PdAg5CdIn [P4/mmm] by PBEsol, quasi-harmonic to first order -> mean linear thermal expansion at 300 K by PBEsol 18.1 10⁻⁶/K, mean Grüneisen parameter at 300 K by PBEsol 2.63, thermal pressure coefficient at 300 K by PBEsol 6.25 MPa/K
H-phase Ti2AlC by PBEsol, quasi-harmonic to first order -> mean linear thermal expansion at 300 K by PBEsol 6.8 10⁻⁶/K, mean linear thermal expansion from 300 to 1000 K by PBEsol 7.9 10⁻⁶/K, mean Grüneisen parameter at 300 K by PBEsol 1.21, thermal pressure coefficient at 300 K by PBEsol 2.90 MPa/K [lab value: linear thermal expansion coefficient = 8.7 10⁻⁶/K]
Ho2AlGe2 [P4/mbm] by PBEsol, quasi-harmonic to first order -> mean linear thermal expansion at 300 K by PBEsol 14.4 10⁻⁶/K, mean linear thermal expansion from 300 to 1000 K by PBEsol 15.2 10⁻⁶/K, mean Grüneisen parameter at 300 K by PBEsol 1.86, thermal pressure coefficient at 300 K by PBEsol 3.66 MPa/K
NaTlBi2 [P4/mmm] by PBEsol, quasi-harmonic to first order -> mean linear thermal expansion at 300 K by PBEsol 30.6 10⁻⁶/K, mean Grüneisen parameter at 300 K by PBEsol 2.41
ErTl3 [Pm-3m] by PBEsol, quasi-harmonic to first order -> mean linear thermal expansion at 300 K by PBEsol 21.2 10⁻⁶/K, mean Grüneisen parameter at 300 K by PBEsol 2.19, thermal pressure coefficient at 300 K by PBEsol 3.60 MPa/K
TbNi2P2 [I4/mmm] by PBEsol, quasi-harmonic to first order -> mean linear thermal expansion at 300 K by PBEsol 11.7 10⁻⁶/K, mean linear thermal expansion from 300 to 1000 K by PBEsol 12.6 10⁻⁶/K, mean Grüneisen parameter at 300 K by PBEsol 2.05, thermal pressure coefficient at 300 K by PBEsol 5.59 MPa/K
rock-salt ThC [Fm-3m] by PBEsol, quasi-harmonic to first order -> mean linear thermal expansion at 300 K by PBEsol 7.2 10⁻⁶/K, mean linear thermal expansion from 300 to 1000 K by PBEsol 7.5 10⁻⁶/K, mean Grüneisen parameter at 300 K by PBEsol 1.47, thermal pressure coefficient at 300 K by PBEsol 3.02 MPa/K [lab value: linear thermal expansion coefficient = 6.53 10⁻⁶/K (298 K)]
Zr3Nb6Ge2C7 [R-3m] by PBEsol, quasi-harmonic to first order -> mean linear thermal expansion at 300 K by PBEsol 6.2 10⁻⁶/K, mean linear thermal expansion from 300 to 1000 K by PBEsol 7.2 10⁻⁶/K, mean Grüneisen parameter at 300 K by PBEsol 1.68, thermal pressure coefficient at 300 K by PBEsol 4.22 MPa/K
La3MgO [Pm-3m] by PBEsol, quasi-harmonic to first order -> mean linear thermal expansion at 300 K by PBEsol 10.9 10⁻⁶/K, mean linear thermal expansion from 300 to 1000 K by PBEsol 11.8 10⁻⁶/K, mean Grüneisen parameter at 300 K by PBEsol 1.26, thermal pressure coefficient at 300 K by PBEsol 1.95 MPa/K
potassium hexaboride (KB6) [Pm-3m] by PBEsol, quasi-harmonic to first order -> mean linear thermal expansion at 300 K by PBEsol 4.8 10⁻⁶/K, mean linear thermal expansion from 300 to 1000 K by PBEsol 7.2 10⁻⁶/K, mean Grüneisen parameter at 300 K by PBEsol 0.82
GaSn8Ge [I-4] by PBEsol, quasi-harmonic to first order -> mean linear thermal expansion at 300 K by PBEsol 5.7 10⁻⁶/K, mean linear thermal expansion from 300 to 1000 K by PBEsol 6.2 10⁻⁶/K, mean Grüneisen parameter at 300 K by PBEsol 0.59, thermal pressure coefficient at 300 K by PBEsol 0.74 MPa/K
ScRu2Al [Fm-3m] by PBEsol, quasi-harmonic to first order -> mean linear thermal expansion at 300 K by PBEsol 9.3 10⁻⁶/K, mean linear thermal expansion from 300 to 1000 K by PBEsol 10.1 10⁻⁶/K, mean Grüneisen parameter at 300 K by PBEsol 1.85, thermal pressure coefficient at 300 K by PBEsol 4.99 MPa/K
AlGe3Si6 [I-4m2] by PBEsol, quasi-harmonic to first order -> mean linear thermal expansion at 300 K by PBEsol 2.7 10⁻⁶/K, mean linear thermal expansion from 300 to 1000 K by PBEsol 3.6 10⁻⁶/K, mean Grüneisen parameter at 300 K by PBEsol 0.38, thermal expansion along a at 300 K by PBEsol 2.6 10⁻⁶/K, thermal expansion along b at 300 K by PBEsol 2.6 10⁻⁶/K, thermal expansion along c at 300 K by PBEsol 2.8 10⁻⁶/K
CaPtSi3 [I4mm] by PBEsol, quasi-harmonic to first order -> mean linear thermal expansion at 300 K by PBEsol 10.6 10⁻⁶/K, mean linear thermal expansion from 300 to 1000 K by PBEsol 11.6 10⁻⁶/K, mean Grüneisen parameter at 300 K by PBEsol 1.61, thermal pressure coefficient at 300 K by PBEsol 3.46 MPa/K
PrOs2B2 [Fddd] by PBEsol, quasi-harmonic to first order -> mean linear thermal expansion at 300 K by PBEsol 4.4 10⁻⁶/K, mean linear thermal expansion from 300 to 1000 K by PBEsol 5.3 10⁻⁶/K, mean Grüneisen parameter at 300 K by PBEsol 1.17
V5P3 [P63/mcm] by PBEsol, quasi-harmonic to first order -> mean linear thermal expansion at 300 K by PBEsol 8.0 10⁻⁶/K, mean linear thermal expansion from 300 to 1000 K by PBEsol 9.1 10⁻⁶/K, mean Grüneisen parameter at 300 K by PBEsol 1.72, thermal pressure coefficient at 300 K by PBEsol 5.14 MPa/K
NbGa3 [I4/mmm] by PBEsol, quasi-harmonic to first order -> mean linear thermal expansion at 300 K by PBEsol 11.3 10⁻⁶/K, mean linear thermal expansion from 300 to 1000 K by PBEsol 11.8 10⁻⁶/K, mean Grüneisen parameter at 300 K by PBEsol 1.80, thermal pressure coefficient at 300 K by PBEsol 4.56 MPa/K
Zr5ZnSb3 [P63/mcm] by PBEsol, quasi-harmonic to first order -> mean linear thermal expansion at 300 K by PBEsol 8.9 10⁻⁶/K, mean linear thermal expansion from 300 to 1000 K by PBEsol 9.3 10⁻⁶/K, mean Grüneisen parameter at 300 K by PBEsol 1.70, thermal pressure coefficient at 300 K by PBEsol 3.33 MPa/K
ThIr2Si2 [I4/mmm] by PBEsol, quasi-harmonic to first order -> mean linear thermal expansion at 300 K by PBEsol 6.8 10⁻⁶/K, mean linear thermal expansion from 300 to 1000 K by PBEsol 7.3 10⁻⁶/K, mean Grüneisen parameter at 300 K by PBEsol 1.83, thermal pressure coefficient at 300 K by PBEsol 4.10 MPa/K
NaMgTlPb [F-43m] by PBEsol, quasi-harmonic to first order -> mean linear thermal expansion at 300 K by PBEsol 29.4 10⁻⁶/K, mean Grüneisen parameter at 300 K by PBEsol 1.76, thermal pressure coefficient at 300 K by PBEsol 2.82 MPa/K
Heusler Ru2MnSb by PBEsol, quasi-harmonic to first order -> mean linear thermal expansion at 300 K by PBEsol 8.2 10⁻⁶/K, mean linear thermal expansion from 300 to 1000 K by PBEsol 8.6 10⁻⁶/K, mean Grüneisen parameter at 300 K by PBEsol 2.00, thermal pressure coefficient at 300 K by PBEsol 5.41 MPa/K
CaPbSn [R3m] by PBEsol, quasi-harmonic to first order -> mean linear thermal expansion at 300 K by PBEsol 15.5 10⁻⁶/K, mean linear thermal expansion from 300 to 1000 K by PBEsol 15.8 10⁻⁶/K, mean Grüneisen parameter at 300 K by PBEsol 1.29, thermal pressure coefficient at 300 K by PBEsol 1.65 MPa/K
PaRhSn [F-43m] by PBEsol, quasi-harmonic to first order -> mean linear thermal expansion at 300 K by PBEsol 9.1 10⁻⁶/K, mean linear thermal expansion from 300 to 1000 K by PBEsol 9.4 10⁻⁶/K, mean Grüneisen parameter at 300 K by PBEsol 2.07, thermal pressure coefficient at 300 K by PBEsol 3.69 MPa/K
PrThB4C4 [P4/m] by PBEsol, quasi-harmonic to first order -> mean linear thermal expansion at 300 K by PBEsol 5.0 10⁻⁶/K, mean linear thermal expansion from 300 to 1000 K by PBEsol 6.4 10⁻⁶/K, mean Grüneisen parameter at 300 K by PBEsol 1.18
Zr2TaCN2 [R3m] by PBEsol, quasi-harmonic to first order -> mean linear thermal expansion at 300 K by PBEsol 5.4 10⁻⁶/K, mean linear thermal expansion from 300 to 1000 K by PBEsol 6.5 10⁻⁶/K, mean Grüneisen parameter at 300 K by PBEsol 1.62
Ca3Mg3CuTl2 [P-62m] by PBEsol, quasi-harmonic to first order -> mean linear thermal expansion at 300 K by PBEsol 19.9 10⁻⁶/K, mean Grüneisen parameter at 300 K by PBEsol 1.43, thermal pressure coefficient at 300 K by PBEsol 2.31 MPa/K
LiCdBi [F-43m] by PBEsol, quasi-harmonic to first order -> mean linear thermal expansion at 300 K by PBEsol 17.2 10⁻⁶/K, mean linear thermal expansion from 300 to 1000 K by PBEsol 18.0 10⁻⁶/K, mean Grüneisen parameter at 300 K by PBEsol 1.24
LiNi2Ga3 [P-3m1] by PBEsol, quasi-harmonic to first order -> mean linear thermal expansion at 300 K by PBEsol 19.1 10⁻⁶/K, mean Grüneisen parameter at 300 K by PBEsol 2.22, thermal pressure coefficient at 300 K by PBEsol 6.92 MPa/K
rocksalt lanthanum monoxide [Fm-3m] by PBEsol, quasi-harmonic to first order -> mean linear thermal expansion at 300 K by PBEsol 9.7 10⁻⁶/K, mean linear thermal expansion from 300 to 1000 K by PBEsol 10.7 10⁻⁶/K, mean Grüneisen parameter at 300 K by PBEsol 1.74, thermal pressure coefficient at 300 K by PBEsol 3.97 MPa/K
YRh2Si2 [I4/mmm] by PBEsol, quasi-harmonic to first order -> mean linear thermal expansion at 300 K by PBEsol 7.9 10⁻⁶/K, mean linear thermal expansion from 300 to 1000 K by PBEsol 8.7 10⁻⁶/K, mean Grüneisen parameter at 300 K by PBEsol 1.67, thermal pressure coefficient at 300 K by PBEsol 3.88 MPa/K
antiperovskite Ho3AlC by PBEsol, quasi-harmonic to first order -> mean linear thermal expansion at 300 K by PBEsol 7.5 10⁻⁶/K, mean linear thermal expansion from 300 to 1000 K by PBEsol 8.0 10⁻⁶/K, mean Grüneisen parameter at 300 K by PBEsol 1.11
RuC [F-43m] by PBEsol, quasi-harmonic to first order -> mean linear thermal expansion at 300 K by PBEsol 2.1 10⁻⁶/K, mean linear thermal expansion from 300 to 1000 K by PBEsol 3.3 10⁻⁶/K, mean Grüneisen parameter at 300 K by PBEsol 0.66